formula  symmetry  system  theory  remark  result
Sn3PbS2Se2  -  sheet, +3% biaxial strain in its plane  PBE  -  energy relative to the unstrained cell 10.95 meV/atom; mean in-plane stress, positive in tension 1.153 N/m
NiAg2Al5  Pmm2  -1.2% biaxial strain in the (001) plane  EAM (force field)  doubtful: it relaxed to a cell whose proportions differ from the given one's by over 8%  energy relative to the unstrained cell 2.288 meV/atom; mean in-plane stress, positive in tension -1.831 GPa
rhombohedral ordered Ge0.75Si0.25  R-3m  +1.5% biaxial strain in the (0001) plane, other dimensions held  PET-MAD-S 1.6 (machine-learned potential)  -  energy relative to the unstrained cell 5.196 meV/atom; mean in-plane stress, positive in tension 2.414 GPa
monoclinic AgInW2O8  P2/c  -2.4% biaxial strain in the (001) plane, other dimensions held  r2SCAN  -  energy relative to the unstrained cell 12.98 meV/atom; mean in-plane stress, positive in tension -6.869 GPa